harmonic transition-state theory on optB88-vdW//rev-vdW-DF2 predicts that CH3OH* → CH2OH* + H* on Rh(111) precovered with 6.0 Cl/nm² (1.01 nm² cell) (remark: the same calculation in rev-vdW-DF2 missed its lab check on clean surfaces' barriers; any barrier to entering the layer is left out) has a log10 of the reactive sticking probability at 300 °C, assuming no blocking by the layer of -4.2.

ωB97M-V//ωB97X-D3(BJ) predicts that the gas-phase dissociation AlCl(OEt)⁻ → AlCl⁻ + OEt (remark: not checked against measurements; a structure keeps a stray imaginary mode) has a dissociation energy at 0 K of 4.63 eV.

rev-vdW-DF2 gives oxygen outdiffusion at the silicon-terminated (111) surface of C54 TiSi2 (axes a < b < c, 1.5 O atoms/nm², from its most stable site 2.15 to 4.3 Å deep to that up to 2.15 Å deep) (remark: not checked against measurements; the clean surface is partly reconstructed) an energy barrier for the entire pathway, neglecting zero-point vibrational energy of 0.48 eV, a ZPE-corrected barrier minus uncorrected barrier of -0.03 eV and a rate prefactor ν at 300 °C of 7.9e+12 s⁻¹.

DFT-PBEsol gives cluster of 4 Nb atoms on Cu(111) (lowest form found, unreacted with the surface) (remark: the same calculation in r2SCAN+rVV10 missed its lab check; the program warned about an electronic state) a binding energy per atom relative to free atoms (positive = bound) of 6.10 eV.

r²SCAN+rVV10 gives the reaction P-O + HF → P-F + H-O of one molecule with one P-O bond in borophosphosilicate glass with three B and two P to 14 Si (modelled as Si28B6P4O75) (at one 1.57 Å bond picked as typical, with the attacked P bonded to 4 O, and the leaving O to 1 P and 1 Si at an angle of 134° to the bond, before the molecule comes) (remark: the glass is a bond-switching model) a Bader charge on the attacked P atom of 3.76 e and a QTAIM charge of the leaving O atom of -1.59 e.

r²SCAN ΔSCF on r²SCAN+rVV10 geometries gives an N atom (in C2H6N; bonded to 2 C, and to Si of the surface) of the adsorbed product of the step Si-H* + HfCp(NMe2)3 → Si-NMe2* + HfH(C5H5)(NMe2)2 on Si(100)-(2×1):H with H–Si–Si–H dimers (coverage 0.85 per nm²) (remark: not checked against measurements; the product may have lower forms) a N 1s core-level shift (CLS) from the N site with 2 C and one Hf as bonded neighbors in gas-phase Hf(C5H5)(NMe2)3 of -0.14 eV, a ΔBE_initial(N 1s) vs. N bonded to 2 C and Hf in HfCp(NMe2)3(g) of 1.11 eV and a N 1s final-state shift with respect to N bonded to 2 C and Hf in the free HfCp(NMe2)3 molecule of -1.25 eV.

DFT-HSE06 gives H_i in zinc-blende AlAs (#216) (charge -1) a shortest H–Al distance around H (×2) of 1.88 angstrom, a k_stretch(H–Al) for the 2 nearest Al atoms of 0.9 eV/Å², a distance from H to each of its 3rd to 4th closest Al neighbors of 2.62 angstrom, a H–Al bond-stretching force constant k (3rd–4th closest Al atoms) of -0.6 eV/Å², a dNN(H–As) of 2.77 angstrom and a spring constant for stretching between hydrogen and the closest arsenic atom of 1.6 eV/Å².

harmonic transition-state theory on RPBE//rev-vdW-DF2 gives the surface reaction SiF3_ads → SiF2_ads + F_ads on single-crystal W(110) a decadic logarithm of the forward rate coefficient in s⁻¹ at 200 °C of 6.6, a decadic logarithm of the forward rate coefficient in s⁻¹ at 300 °C of 7.7, a decadic logarithm of the forward rate coefficient in s⁻¹ at 400 °C of 8.5 and a log10 of the reverse rate constant in s⁻¹ at 300 °C, per site at unit coverages of 9.8.

transition-state theory on ωB97M(2)//PBE0-D3(BJ) gives the gas-phase reaction W(NtBu)2(NMe2)2 + HF → W(NtBu)2F(NMe2) + HNMe2 (remark: not checked against measurements; the reactants first form a complex; the barrier from the reactants' complex may be much higher) a log10 of the rate per molecule in s⁻¹ at a co-reactant partial pressure of 100 Pa and 200 °C of 4.5, a log10 of the rate per molecule in s⁻¹ at a co-reactant partial pressure of 100 Pa and 300 °C of 4.1 and a log10 of the rate per molecule in s⁻¹ at a co-reactant partial pressure of 100 Pa and 400 °C of 3.7.

r²SCAN+rVV10 gives an inhibitor layer of benzenethiol (bound by PhSH + OH* → C6H5S* + H2O) on a-HfO2 slab with 6.7 surface OH per nm² (1.19 nm² cell) (remark: this method missed its lab check on layers' densities and losses; one patch of a glass that a learned potential made) a differential reaction energy per molecule between coverages of 0 and 0.8 nm⁻² of -0.27 eV, a differential reaction energy per molecule between coverages of 0.8 and 1.7 nm⁻² of -0.11 eV, a differential reaction energy per molecule between coverages of 1.7 and 2.5 nm⁻² of -0.04 eV and a differential reaction energy per molecule between coverages of 2.5 and 3.3 nm⁻² of 0.04 eV.

rev-vdW-DF2 gives CdCl2-type CoCl2 (remark: not checked against measurements; open d shells are described poorly without a U) a harmonic formation free energy at 200 °C relative to solid Co and gaseous Cl2 at 1 bar of -0.453 eV/atom, a harmonic formation free energy at 300 °C relative to solid Co and gaseous Cl2 at 1 bar of -0.404 eV/atom and a harmonic formation free energy at 400 °C relative to solid Co and gaseous Cl2 at 1 bar of -0.356 eV/atom.

ωB97M-V//ωB97X-D3(BJ) predicts that the gas-phase dissociative ionization e⁻ + Ag(PMe3) → Ag + PMe3⁺ + 2 e⁻ (remark: not checked against measurements) has a thermochemical threshold at 0 K of 8.25 eV.

ωB97M-V//ωB97X-D3(BJ) gives the gas-phase dissociative ionization e⁻ + Ru(CO)3(NMe3) → Ru(CO)3⁺ + NMe3 + 2 e⁻ (remark: not checked against measurements; far from the other functionals) a thermochemical threshold at 0 K of 8.68 eV.

scalar-relativistic MP2 gives a neutral Ga atom interacting with a neutral Nb atom in vacuum (lowest electronic state found, relative to the separate atoms) (remark: not checked against measurements) an interaction potential at an internuclear distance of 1 Å of 139.5 eV, an interaction potential at an internuclear distance of 1.1 Å of 89.95 eV, an interaction potential at an internuclear distance of 1.2 Å of 58.18 eV, an interaction potential at an internuclear distance of 1.3 Å of 37.73 eV, an interaction potential at an internuclear distance of 1.4 Å of 24.51 eV and an interaction potential at an internuclear distance of 2 Å of 0.135 eV.

B2GP-PLYP-D3(BJ)//ωB97X-D3(BJ) predicts that gaseous NbF5(OH2) (name: aquapentafluoroniobium) (remark: not checked against measurements) has an adiabatic ionisation potential (AIP) for forming the rearranged cation of 11.70 eV, an electron affinity (vertical) of 0.60 eV, an adiabatic electron affinity EA_ad of 1.55 eV and a VDE of the anion of 2.49 eV.

B3LYP-D4/C-PCM predicts that the second transition state in the aqueous cleavage of the Si-O bond of SiF3-OSiH3 (a cluster model of SiO2) by F⁻ with NH4⁺ (3 further explicit waters, etchant at 1 mol/L, its parts already together, associative path; at this point: Si-O forms) has a Si–O distance to the leaving group of 1.682 angstrom, a modulus of the imaginary frequency ωi of 96 cm⁻¹, a Si···O distance for the bond being formed of 2.894 angstrom and an angle θ between the incipient bond and the bond to the leaving group (LG) of 76 °.

harmonic transition-state theory on RPBE//rev-vdW-DF2 gives the reaction SiH* → H* + Si* on Mo(321) a decadic logarithm of the forward rate coefficient in s⁻¹ at 200 °C of 12.9, a decadic logarithm of the forward rate coefficient in s⁻¹ at 300 °C of 12.9, a decadic logarithm of the forward rate coefficient in s⁻¹ at 400 °C of 13.0 and a log10 of the reverse rate constant in s⁻¹ at 300 °C, per site at unit coverages of 6.9.

LAK on r²SCAN geometries gives a Zn atom (bonded to 4 O; 3.79 Å from the defect) at an O vacancy (charge 0; the missing O was bonded to 2 Ga and 1 Zn; nearest metals Ga at 1.6 Å, Ga at 1.6 Å, Zn at 2.4 Å, Zn at 3.2 Å and Zn at 3.6 Å) in amorphous In-Ga-Zn oxide (In:Ga:Zn = 1:1:2) (remark: such values missed their lab check; a learned potential made the glass) a ⁶⁷Zn quadrupolar coupling constant C_Q of 14.1 MHz.

DFT-HSE06 gives wurtzite AlN with La on 8.33% of the cation sites (stress-free, one quasi-random Al44La4N48 cell, single domain) (remark: not checked against measurements) a piezoelectric stress constant e33 of 1.52 C/m2, a piezoelectric stress constant e31 of -0.59 C/m2, a piezoelectric stress constant e15 of -0.43 C/m2 and an effective piezoelectric stress coefficient e31,f of a clamped film of -1.09 C/m2.

r²SCAN molecular dynamics gives one impact of a neutral 5 eV Cl atom on rearranged form of amorphous SiO2 with F (incident along the normal, aimed at a point 0.1 Å from the highest Si atom, on a line that passes 0.89 Å from F 0.8 Å above the top and 0.10 Å from Si 0.4 Å below the top, slab at 0 K, depths below the host's highest atom, negative above it) (remark: one trajectory, not a mean; a learned potential made the glass) a rise in potential energy 1.3 fs into the simulation of -0.04 eV, a rise in potential energy 13.3 fs into the simulation of -0.06 eV, a rise in potential energy 25.4 fs into the simulation of 0.44 eV, a rise in potential energy 35.2 fs into the simulation of 1.61 eV, a rise in potential energy 42.4 fs into the simulation of 1.40 eV and a rise in potential energy 70.4 fs into the simulation of 2.23 eV.

ωB97M-V/SMD//B3LYP-D4 gives the first transition state in the aqueous cleavage of the Si-C bond of SiF3-CH3 (a cluster model of a low-k organosilicate) by water (2 further explicit waters, in pure water, associative path; at this point: Si-O forms) a Wiberg bond index (WBI) for the Si-C bond to the departing group of 0.85, a central Si atomic charge (IAO) of 2.00 e, an IAO partial charge of the leaving carbon atom of -0.95 e and a Wiberg bond index of the forming Si–O bond of 0.07.

r²SCAN + T-matrix and Boltzmann transport gives Pb_Si in zinc-blende Ge0.5Si0.5 (ordered model, neutral, 1e20 defects/cm³) (remark: this method missed its lab check; the real, disordered material conducts heat much less well) a lattice contribution to the thermal conductivity at 200 K of 50.9 W m⁻¹ K⁻¹, a lattice contribution to the thermal conductivity at 400 K of 32.9 W m⁻¹ K⁻¹ and a lattice contribution to the thermal conductivity at 600 K of 25.6 W m⁻¹ K⁻¹.

CCSD(T)//ωB97X-D3(BJ) predicts that gaseous SiMe(SiH3) (name: methyl(silyl)silicon) (remark: not checked against measurements) has a vertical ionization potential of 8.29 eV, an adiabatic ionization energy of 7.75 eV, an electron affinity (vertical) of 1.10 eV, an adiabatic electron affinity EA_ad of 1.30 eV and a VDE of the anion of 1.40 eV.

DFT-r2SCAN predicts that a Zn atom (bonded to 4 O; to 5 O without the defect; 3.42 Å from the defect) at an O vacancy (charge 0; the missing O was bonded to 1 In, 1 Ga and 2 Zn; nearest metals Zn at 1.7 Å, Zn at 1.7 Å, Ga at 1.7 Å, In at 2.4 Å and In at 3.4 Å) in amorphous InGaZnO4 generated with a cooling rate of 270 K/ps (remark: not checked against measurements; a learned potential made the glass; includes a lasting rearrangement of the glass; with the core hole its sign may differ) has an initial-state chemical shift of the Zn 1s binding energy from its mean in the defect-free film of -0.05 eV and a change in the atom's initial-state Zn 1s binding energy on introducing the defect of 0.30 eV.

r²SCAN+rVV10 gives the reaction Si-CH3 + H2 → Si-H + CH4 of one molecule with one Si-CH3 bond in a-SiC:H with 42 at.% H (modeled as Si40C44H60) (at one 1.88 Å bond picked for a low transition state and for a low product, with the attacked Si bonded to 2 C and 2 Si, and the leaving C to 3 H and 1 Si at angles of 108°, 109° and 114° to the bond, at the transition state) (remark: the glass is a bond-switching model; other bonds change too) an imaginary frequency ωi of the unstable mode in an otherwise rigid glass of 1527 cm⁻¹, a Si···C separation of the attacked centre and the leaving atom of 2.21 angstrom, a distance between the attacked Si and the attacking H of the molecule of 1.73 angstrom, a distance d(H–H) between the molecule's attacking atom and the atom being transferred of 1.04 angstrom and a C(leaving)–H(transferred) distance of 1.46 angstrom.

rev-vdW-DF2//r²SCAN+rVV10 predicts that the ligand transfer F* + TiCl4 → Cl* + TiFCl3, which hands Cl to a top Ti atom (originally bonded to 4 O and 2 F) on fluorinated anatase TiO2(101) carrying 10.3 F/nm² (1.16 nm² cell) (remark: not checked against measurements) has an adsorption energy E_ads prior to reaction, with negative values for exothermic adsorption of -0.29 eV, a ΔE_rxn (separated reactants → separated products) of -0.02 eV, a reaction energy with products still adsorbed, relative to the separated reactants of -0.29 eV and an energy of the desorbed gaseous product relative to its adsorbed state of 0.27 eV.

r²SCAN+rVV10 gives cluster of 4 Co atoms on Ag(111) (lowest form found, unreacted with the surface) (remark: this method missed its lab check) a per-atom dissociation energy of the supported cluster into isolated adatoms of 0.60 eV, a detachment energy of one atom to an isolated adatom of 1.03 eV, a binding energy per atom relative to free atoms (positive = bound) of 3.21 eV and a fragmentation energy into adsorbed clusters of 2 and 2 atoms of 1.52 eV.

detailed balance with unit sticking on RPBE//rev-vdW-DF2 gives the cyclic fragment cyclo[C(CHCH3)CHCHCHCH] on Ni-terminated δ-Ni2Si(100), indexed with b < a < c (remark: the same calculation in rev-vdW-DF2 missed its lab check on binding energies) a log10 of the desorption rate constant in s⁻¹ at 200 °C of 7.0, a log10 of the desorption rate constant in s⁻¹ at 300 °C of 9.0 and a log10 of the desorption rate constant in s⁻¹ at 400 °C of 10.4.

r²SCAN+rVV10 gives SiMe4 adsorbed on bare Ni(111) (coverage 1.20 per nm², intact) a substrate deformation energy E_def,sub of 0.00 eV, an adsorbate deformation energy of 0.01 eV, an interaction energy of the strained adsorbate and surface in the distortion/interaction analysis of -0.52 eV and a nonlocal dispersion contribution to the adsorption energy of -0.38 eV.

rev-vdW-DF2//PBE0-D3(BJ) predicts that the gas-phase reaction Zn(C2H5)(dmap) → Zn(dmap) + C2H5 (dmap: 1-dimethylamino-2-propoxide) (remark: not checked against measurements) has an enthalpy of reaction at 298 K of 272.7 kJ/mol.

r²SCAN+rVV10 gives layered hexagonal (held flat) Al0.67Sc0.33N with Si on 12.5% of the cation sites and compensating vacancies on 4.17% of the cation sites (stress-free, one quasi-random Al24Sc16Si6N48 cell) an effective coordination of Al atoms of 4.5, a mean bond length around Al of 1.968 angstrom, an effective coordination of Sc atoms of 4.7, a mean bond length around Sc of 2.099 angstrom, an effective coordination of Si atoms of 3.9 and a mean bond length around Si of 1.811 angstrom.

ωB97M-V//ωB97X-D3(BJ) gives e + FeOCl → O + FeCl+ + 2e (dissociative ionization, gas phase) (remark: not checked against measurements; unsure, as CCSD(T) disagrees; a ground state's spin is unsure) a thermochemical threshold at 0 K of 12.25 eV.